Simulation summary

| Compound | Symmetry | System | Functional | Conduction band minimum below the vacuum level [eV] | expt. |
|---|---|---|---|---|---|
| cubic NaCaIrH₆(110) | F4̄3m, No. 216 | 2 H termination above NaCaIrH₂, from the bulk band edges | hybrid DFT (HSE06) | 2.23 | - |
| tetragonal GeS₂(110) | I4̄2d, No. 122 | a half-occupied layer of Ge termination above S, from the bulk band edges | DFT (r2SCAN) | 3.72 | - |
| Ruddlesden–Popper Li₂La₂Ti₃O₁₀(001) | - | a half-occupied layer of Li termination above O, from the bulk band edges | DFT (r2SCAN) | 3.12 | - |
| monoclinic Ca₂CrNbO₆(010) | P2₁/c, No. 14 | 2 O termination above Ca, from the bulk band edges | hybrid DFT (HSE06) | 3.05 | - |
| Ba6PtRu2O12Cl2 | P-3m1 | (0001) surface, ending in Cl over Ba, from the bulk band edges | DFT (r2SCAN) | 3.08 | - |
| post-perovskite CaSnO₃(011) | - | O termination above O and O, from the bulk band edges | DFT (r2SCAN) | 4.31 | - |
| monoclinic Ti₃V₂O₉(114̄) | C2/c, No. 15 | 2 O (out of Ti₂O₉) termination above Ti₂O₇ (out of Ti₂O₉) and Ti₂V₄, from the bulk band edges | r²SCAN+U | 4.42 | - |
| B-Ta2O5 | C2/c | (100) surface, ending in O over Ta, from the bulk band edges | DFT (r2SCAN) | 4.44 | Ta2O5 (phase not stated): electron affinity 3.3 eV |
| MgNi4O8 | R-3m | (01-12) surface, ending in 2 O over MgNi2, from the bulk band edges | r²SCAN+U | 6.08 | - |
| monoclinic AsSe₂(310) | C2/m, No. 12 | Se termination above Se and As, from the bulk band edges | r²SCAN+rVV10 | 4.55 | - |
| CdSc2Se4 | Fd-3m | (111) surface, ending in half a plane of Sc over Cd, from the bulk band edges | hybrid DFT (HSE06) | 3.95 | - |
| monoclinic Ca₂WO₅(001) | C2, No. 5 | O termination above Ca, from the bulk band edges | DFT (r2SCAN) | 1.50 | - |
| tetragonal Ag₅(PO₄)Se(001) | P4/nmm, No. 129 | Se termination above 4 Ag, from the bulk band edges | hybrid DFT (HSE06) | 4.54 | - |
| orthorhombic C₆H₁₂Cl₂GeSe₂(110) | Cmc2₁, No. 36 | Cl termination above Cl, Ge, H, CH₂, 2 H, H, C, CSe and H, from the bulk band edges | hybrid DFT (HSE06) | 2.88 | - |
| rhombohedral K₂Sn₂O₃(011̄5) | - | a half-occupied layer of KO termination above Sn, from the bulk band edges | hybrid DFT (HSE06) | 1.77 | - |
| rutile (TiO₂) | - | (110) surface plane, O termination above Ti₂O₂, from the bulk band edges | hybrid DFT (HSE06) | 4.93 | TiO2 (rutile, P42/mnm): electron affinity 4 eV |